Computed values

- Mo (Im-3m, no. 229), Ag randomly substituted for Mo, 3.0 for every 100 atomic sites of the perfect crystal: PBEsol minimum Ag–Ag nearest-neighbor distance 2.70 Å, smallest separation between any silver atom and its nearest molybdenum neighbour 2.72 Å, minimum Mo–Mo nearest-neighbor distance 2.60 Å
- Ru(0001), with a quarter layer of O in hcp hollows (2×2), C atom (bonded to F, and to 3 Ru of the surface) of intact adsorbed CF, coverage 0.99 per nm²: r²SCAN on r²SCAN+rVV10 geometries (remark: at best metastable, as a reacted form is lower) ground-state Bader charge of C 0.26 e, Bader charge of C with the core hole (hole charge included) -0.26 e, Bader electron gain ΔN of the adsorbate in response to core ionization (overestimates the transferred charge) 1.24
- dissociation of adsorbed cyclo[CCH(O)CH2CH2CCHCH2CH2] into cyclo[CCCH2CH2CCH(O)CH2CH2]* and H* on Ir(100): r²SCAN+rVV10//rev-vdW-DF2 (remark: not checked against measurements) reaction energy at infinite separation of the adsorbed species -0.64 eV
- Si solute at the Σ11 (332)/[1-10] symmetrical tilt grain boundary of bcc W, solute coverage of one atom per 0.94 nm²: PBEsol (remark: only its sign in r2SCAN was checked against measurements) Rice-Wang strengthening energy per solute atom (positive = strengthening, negative = embrittling), solute left at its as-cleaved site -1.07 eV
- α-Ga2O3 (R-3c, no. 167), gallium-site antimony (Sb_{Ga}), net charge +2 e: PBEsol (partly with r²SCAN force constants) + T-matrix (remark: not checked against measurements; the defect's scattering is probably a little low; a charged defect's resonance can depend on the cell's size) lowest phonon scattering resonance frequency (sharp or broad) from phase-shift analysis 3.9 THz
- rearranged form of bare monoclinic HfO2(001), then modified (added HCl: 0.9 per nm²), recoil ejection of H from the surface, 5.566 eV H recoil perpendicular to and away from the surface, outermost site, 1 H–O surface bond, cell area 1.06 nm², 0 K, one run: r²SCAN molecular dynamics atomic-sphere-projected spin magnetic moment of the hydrogen at 1.82 fs into the trajectory 0.00 Bohr magnetons, atomic-sphere-projected spin magnetic moment of the hydrogen at 4.69 fs into the trajectory 0.27 Bohr magnetons, atomic-sphere-projected spin magnetic moment of the hydrogen at 9.85 fs into the trajectory 0.35 Bohr magnetons, atomic-sphere-projected spin magnetic moment of the hydrogen at 17.45 fs into the trajectory 0.38 Bohr magnetons
- Si nitride Si-N scission by H3PO4 (Si(NH2)3-NH2 cluster, aqueous phase), 2 additional explicit water molecules, 1 M etchant, associative mechanism: PBE0-D3(BJ)/SMD//B3LYP-D4 (remark: this method missed its lab check) Gibbs free energy of the reactant complex relative to the separated reactants at 25 °C -35.6 kJ/mol, ΔG at 25 °C from the separated reactants to the first transition state (Si–O bond formation with hydrogen transfer) -11.3 kJ/mol, relative Gibbs energy of the intermediate adduct (25 °C, separated reactants taken as zero) -94.8 kJ/mol, ΔG of TS2 vs. separated reactants (Si–N cleavage, 25 °C) -45.2 kJ/mol, relative Gibbs energy of the post-reaction complex (25 °C, separated reactants as zero) -137.4 kJ/mol
- single Sb atom adsorbed at the B step edge (triangular microfacet) of Pt(111): PBEsol ΔE(terrace → step foot) -0.526 eV
- amorphous In-Ga-Zn oxide (In:Ga:Zn = 10:1:1), In atom (with a share of the trapped electrons; neighbours O at 2.09, 2.21, 2.32 and 2.38 Å; nearest metal In at 3.03 Å; 2.85 Å from the defect) at interstitial H (charge -1; as a hydroxyl; nearest metals Zn at 2.5 Å, In at 2.6 Å, In at 2.8 Å, In at 2.9 Å and In at 3.3 Å): LAK on r²SCAN geometries (remark: such values missed their lab check, which had only other elements; a learned potential made the glass; it may ionize in a larger cell; metals trap two of the electrons, and in HSE06 such forms are almost never as stable as charge +1) ¹¹⁵In nuclear quadrupole coupling constant (C_Q) -403 MHz, asymmetry η_Q of the quadrupole coupling tensor 0.25
- gas-phase protonolysis CpIn + HBr → InBr + CpH: ωB97M-V//ωB97X-D3(BJ) (remark: this method missed its lab check on activation energies) activation enthalpy at 298 K relative to the separated reactants on the singlet surface 39.1 kJ/mol
- one Ne atom on free-standing pristine monolayer InSe, in its well inside the pore of the sheet: r²SCAN+rVV10 computed HOMO–LUMO gap at the Γ point in a periodic sheet of 64 atoms 2.02 eV
- wurtzite GaN (P63mc), interstitial B, charge +1, no free-carrier scattering, 1e20 defects/cm³, 300 K, relaxation-time approximation: PBEsol (partly with r²SCAN force constants) + T-matrix and Boltzmann transport (remark: the same calculation in r2SCAN missed its lab check on dopants that give free carriers; the defect's scattering is probably a little low) 50% accumulation frequency of the lattice thermal conductivity 2.0 THz, phonon mean-free-path threshold below which 50% of heat conduction occurs 740 nm
- the reaction Rh(CH2CHCHCH2)(Cp)* → Rh(CH2CHCHCH2)* + (Cp)* on Rh(111): r²SCAN+rVV10//rev-vdW-DF2 (remark: the same calculation in rev-vdW-DF2 missed its lab check; an adsorbate's ring lies on the surface, and has nearly left its metal; the saddle has no imaginary mode on a rigid slab; the slab's lower magnetic state isn't used) energy barrier for the surface reaction from the adsorbed initial state 0.00 eV
- β-Si3N4(0001) with 6.0 NH2 and 6.0 NH per nm², band of the rock of CH2 bonded to two C (mixed with the rock of CH3 bonded to C; one mode per cell) at the reacting site after the step N-H* + Ru(EtCp)(dmpd) → N-Ru(EtCp)* + Hdmpd (dmpd = 2,4-dimethylpentadienyl), 1.5 nm² cell: rev-vdW-DF2 (remark: not checked against measurements; the product may have lower forms) absolute IR intensity A per cell (E-field perpendicular to the surface) 3.8 km/mol
- bare (0001)-oriented cobalt surface, C atom (bonded to 2 H and C, and to 2 Co of the surface) of intact adsorbed AlEt3, adsorption density 1.19 nm⁻²: RPBE ΔSCF on r²SCAN+rVV10 geometries (remark: not checked against measurements; partly dissociated, with a bond stretched by over 18%; at best metastable, as a reacted form is lower) core-level C 1s binding-energy shift (relative to C bonded to 2 H, C and Al in gaseous AlEt3, after adding the adsorbate-free surface's work function) -0.36 eV
- amorphous In-Zn oxide (In:Zn = 5:1), O atom (bonded to 3 In and 1 Zn; 3.03 Å from the defect) at an O vacancy holding one H (charge +1; as H on metal; the missing O was bonded to 3 In; nearest metals In at 1.9 Å, In at 2.0 Å, In at 2.1 Å, In at 3.6 Å and In at 3.7 Å): r2SCAN (remark: not checked against measurements; a learned potential made the glass; without the cell's charged background, about 0.2 eV higher per unit of positive charge; with the core hole its sign may differ) initial-state ΔBE(O 1s) vs. the O mean in the defect-free film 0.25 eV, change in the atom's initial-state O 1s binding energy on introducing the defect 0.24 eV
- α-Al2O3 (R-3c), Cr on Al's site, charge -1, 4 unpaired electrons, no free-carrier scattering, 1e20 defects/cm³, averaged over directions: PBEsol (partly with r²SCAN force constants) + T-matrix and Boltzmann transport (remark: the same calculation in r2SCAN missed its lab check on dopants that give free carriers; the defect's scattering is probably a little low; leaves out scattering by the defect's spin or reorientation; sensitive to a small gap between the defect's levels) lattice thermal conductivity at 300 K with defect scattering from force-constant changes only 30.9 W m⁻¹ K⁻¹
- densified form of amorphous SiO2, reaction Si-O + H2 → Si-H + H-O of one molecule with one Si-O bond, minimum over the sampled bonds of this type: rev-vdW-DF2 on r²SCAN+rVV10 geometries (remark: the same calculation in r2SCAN+rVV10 missed its lab check on reaction energies; the glass is a bond-switching model) energy of reaction from the separated gas molecule and glass, negative when energetically favored 0.28 eV
- amorphous Al2SiO5, reaction Al-O + NH3 → Al-NH2 + H-O of one molecule with one Al-O bond, at one 1.7 Å bond picked for a low transition state, with the attacked Al bonded to 4 O, and the leaving O to 2 Al at an angle of 126° to the bond: r²SCAN+rVV10 (remark: barely checked against measurements; a learned potential made the glass; other bonds change too; probably about 0.2 eV too low, to judge by coupled cluster on molecules; the search is unsure in glasses with a metal; the attacked bond doesn't fully break) transition-state energy relative to the gas-phase molecule and pristine glass -0.17 eV
- initially bare tetragonal SrTiO3(001), TiO2-ended, after replacing 2.5 O per nm² by 2 Br each, reaction O(surface) + 2 HBr(g) → 2 Br(surface) + H2O(g), 1.21 nm² cell: RPBE//r²SCAN+rVV10 (remark: not checked against measurements; a rebuilt layer, which a real surface needn't reach) ΔE_r averaged over coverage from 0 to this value -1.39 eV, interval-averaged reaction energy (coverage from 0.8/nm² to the current coverage) -1.28 eV
- bixbyite In2O3 (Ia-3, no. 206), oxygen-site nitrogen next to a vacant indium site (N_{O}–Va_{In}), In site, CN = 6 (O), d_avg = 2.19 Å, M = 1 μB (q = +3), 0 μB (q = +2): HISS (remark: it has rearranged away from the named sites; one charge is never the lowest (negative U); the same atoms are lower as another defect; the host also self-traps holes; such barriers missed their lab check, and real ones can be far lower) hole capture barrier E_b (classical, CCD, initial charge state q = +2) 0.03 eV, Marcus hole-capture barrier, q = +2 0.03 eV
- ordered Hf0.5Zr0.5O2 (Pc, no. 7), zirconium-site aluminum next to hafnium-site tantalum (Al_{Zr}–Ta_{Hf}), polar orthorhombic phase, Hf and Zr in alternate (001) planes, charge 0, atom: Ta with 7 O at 1.93 to 2.25 Å, part of the defect: PBEsol ΔSCF on r²SCAN geometries (remark: such values missed their lab check, which had only other elements; the frozen core may make Ta's shifts 10 to 20% too large) Ta 4f core-level shift with respect to Ta_Hf in the +1 charge state -0.32 eV
- reaction COOH* → CO2* + H* on Si-terminated ZrSi2(021) (axes c < a < b): RPBE//rev-vdW-DF2 (remark: not checked against measurements) reaction energy at infinite separation of the adsorbed species -0.01 eV
- interstitially incorporated Hf in amorphous Ta75Si25, optimized from starting points in the largest free-volume pockets, avg. over sites: r2SCAN (remark: a learned potential made the glass) Bader charge of Hf at its equilibrium site 1.16 e, Hf Bader volume at the local minimum 14.5 Å3, magnetic moment on Hf at its relaxed site 0 Bohr magnetons, shortest interatomic distance from Hf after relaxation 2.65 Å